DFT results

compound; space group; functional; remark; energy relative to the composition-weighted average of CdHgSSe and CdHgSTe in their P3m1 forms [meV atom⁻¹]
Cd3Hg3S3Te2Se; P31m; DFT-LDA; doubtful: it includes the strain energy of another functional's geometry; -1.733